Crystal & Symmetry & System & Functional & Remark & Result \\
\hline
anatase TiO2 & I41/amd & N on O's site, in the growth that favours it most, with chemical potentials relative to the elements of -1.03 eV for N and -3.57 eV for O & r²SCAN with HSE06 band edges & an unsure finite-size correction; not checked against measurements & formation energy with Fermi level at valence band top (charge +5) -6.99 eV \\
ZnTe (zinc telluride) & F$\bar{4}$3m & $\mathrm{Ta_{Zn}}$ defect, in the growth that favours it most, with chemical potentials relative to the elements of -0.09 eV for Ta and -0.43 eV for Zn & r²SCAN+rVV10 with HSE06 band edges & not checked against measurements & formation energy with Fermi level at valence band top (charge +2) 1.23 eV; formation energy with Fermi level at valence band top (charge +1) 1.47 eV; formation energy with Fermi level at valence band top (charge 0) 3.13 eV; formation energy with Fermi level at valence band top (charge -1) 5.04 eV; formation energy with Fermi level at valence band top (charge -2) 7.48 eV; formation energy with Fermi level at valence band top (charge -3) 10.64 eV \\